Calculated properties

Crystal  System  Functional  Remark  Result
gaseous MoO2Cl(OEt)⁺  doublet, cation of: chloro(ethoxo)dioxomolybdenum  ωB97X-D3(BJ)  the ion is at best metastable  center-to-ligand d_min(Mo–O) 1.649 Å; maximum Mo–O distance (central atom to ligand) 2.035 Å; Mo-Cl internuclear distance 2.206 Å; smallest Cl–Mo–O bond angle 112 deg; maximum bond angle θ(Cl-Mo-O) 114 deg; smallest ∠(O–Mo–O) 106 deg
gaseous MoO(acac)2⁺  doublet, cation of: bis(acetylacetonato)oxomolybdenum  ωB97X-D3(BJ)  -  center-to-ligand d_min(Mo–O) 1.633 Å; maximum Mo–O distance (central atom to ligand) 1.989 Å; smallest ∠(O–Mo–O) 84 deg; largest O–Mo–O bond angle 144 deg
gaseous Mo(OEt)4  -  PBE0-D3(BJ)  -  shortest Mo-O bond length (center to ligand) 1.881 Å; r_max(Mo–O), central atom to ligand 1.939 Å; IAO atomic charge at the Mo centre 1.56 e; Bader charge of the central Mo atom 2.23 e
gaseous Mo(O2CH)2⁺  quartet, cation of: bis(formato)molybdenum  ωB97X-D3(BJ)  -  center-to-ligand d_min(Mo–O) 2.007 Å; maximum Mo–O distance (central atom to ligand) 2.107 Å; smallest ∠(O–Mo–O) 63 deg; largest O–Mo–O bond angle 177 deg
gaseous Mo(OMe)5  -  PBE0-D3(BJ)  -  shortest Mo-O bond length (center to ligand) 1.850 Å; r_max(Mo–O), central atom to ligand 1.929 Å; IAO atomic charge at the Mo centre 1.76 e; Bader charge of the central Mo atom 2.60 e
gaseous Mo(OH)6  -  PBE0-D3(BJ)  -  shortest Mo-O bond length (center to ligand) 1.862 Å; r_max(Mo–O), central atom to ligand 1.946 Å; IAO atomic charge at the Mo centre 2.00 e; Bader charge of the central Mo atom 2.95 e